First-principles data

Formula, Space group, Case, Method, Remark, Result, measured
NiAu2Zn, "Pmmm, no. 47", -, r2SCAN+rVV10, -, ΔHf -0.07 eV per atom, -
chalcostibite CuSbS2, -, -, DSH, -, calculated bandgap energy 1.68 eV, "band gap 1.5 eV (direct, p-type)"
MgLaZn2Ga, "I-4m2, no. 119", -, PET-OMat-S (machine-learned potential), -, volume per atom 21.3 Å^3/atom, -
Sc2Se2Te, Immm, -, AM05, -, volume per atom 26.2 Å^3/atom, -
Cu6SnTeSe4S4, Imm2, -, DFT-LDA, doubtful: it includes the strain energy of another functional's geometry, ΔHf -0.13 eV per atom, -
InGaAsP, P-4m2, +1.5% uniaxial strain along [001], HISS, -, volume per atom 23.9 Å^3/atom, -
CdMgPtSb, "F-43m, no. 216", -, r2SCAN+SOC, -, ΔHf -0.08 eV per atom, -
TiCo2Al2, I4/mmm, at 4 GPa, MACE-MPA-0 (machine-learned potential), doubtful: it relaxed to a cell whose proportions differ from the given one's by over 8%; without LO-TO splitting, ω_max(Γ) 337 cm^-1, -
zinc-blende CdS, F-43m, +1% biaxial strain in the (111) plane, WC, -, calculated min. direct gap 0.859 eV, "unstrained CdS (sphalerite, F-43m): band gap 2.42 eV (298 K)"
L12 TiCo3, Pm-3m, -3.6% biaxial strain in the (111) plane, MN15-L, doubtful, magnetic moment per atom 0.68 Bohr magnetons per atom, -
NbTaW, "Imma, no. 74", -, HSE06 hybrid DFT, -, N(E) within ~0.2 eV of EF 0.317 states/eV per atom, -
La2Co8AlGa, "Immm, no. 71", -, HSE06 hybrid DFT, -, magnetic moment per atom 1.27 Bohr magnetons per atom, -
Rb2MnI4, "I4/mmm, no. 139", -0.75% biaxial strain in the (001) plane, DFT (PBEsol), -, volume per atom 40.5 Å^3/atom, -
SrCaAuAl, Amm2, on the lattice of SrCaAuZn, HSE06 hybrid DFT, -, calculated bandgap energy 0.00 eV, -
ScGeSb, "P4/nmm, no. 129", -, r2SCAN meta-GGA, -, 300 K lattice-scattering resistivity in the basal plane 24.95 μΩ·cm; phonon contribution to the c-axis resistivity at 300 K 94.70 μΩ·cm; total EPC strength λ 0.827; electron mean free path at 300 K 3.909 nm, -
Rb2CuBr3Cl, "Amm2, no. 38", -, HSE06 hybrid DFT, not the ground state, volume per atom 37.8 Å^3/atom, -
MgBe2Zn2Te5, "R3m, no. 160", -, PET-OMAD-S (machine-learned potential), -, ΔHf -0.42 eV per atom, -
Ge3Si11, "R3m, no. 160", +1.6% uniaxial strain along [1-100], DFT (PBEsol), -, energy difference ΔE with respect to the unstrained lattice 2.477 meV/atom; longitudinal stress in uniaxial tension (+) or compression (−) 2.415 GPa, -
LaTi2Ga2, "I4/mmm, no. 139", -, r2SCAN meta-GGA, -, magnetic moment per atom 0.47 Bohr magnetons per atom, -
Ta3Se2, "I4/mmm, no. 139", -, r2SCAN+rVV10, -, ΔHf -0.58 eV per atom, -
MgLaAlPb2, P3m1, -, PET-OMat-S (machine-learned potential), -, volume per atom 29.7 Å^3/atom, -
Hg2SnGeP4, I-4, -, PET-OMat-S (machine-learned potential), -, ΔHf 0.04 eV per atom, -
TbMn2B2, "I4/mmm, no. 139", -, DFT (PBEsol), not the ground state, N(E) within ~0.2 eV of EF 2.192 states/eV per atom; spin polarization ratio near the Fermi energy -51.63 %; shear modulus (VRH average) 54.15 GPa; modulus of elasticity (Hill average) 145.2 GPa; elastic tensor component C11 217.2 GPa; elastic tensor component C12 211.1 GPa, -
AgZnSn, P63mc, -, AM05, -, N(E) within ~0.2 eV of EF 0.488 states/eV per atom, -